Simulation summary

According to DFT-r2SCAN, La$_{2}$Cu$_{3}$Si$_{3}$ (space group Amm2, no. 38) has a CIELAB lightness L* of 73, an a* (CIELAB colour) of -1, a b* value of 0.00 and a chroma C* of 1.

At the DFT-r2SCAN level, LaNi$_{5}$P$_{2}$ (space group Immm, no. 71) shows a CIELAB lightness L* of 74, an a* (CIELAB colour) of 1, a b* value of 8 and a chroma C* of 8.